First-principles data

KLaSSe in R3m, rhombohedral by DFT (PBEsol) → V/N 29.7 Å^3/atom
Rh3Pd3Zn3InGa2 in Cmm2 by WC → theoretical electronic band gap 0.00 eV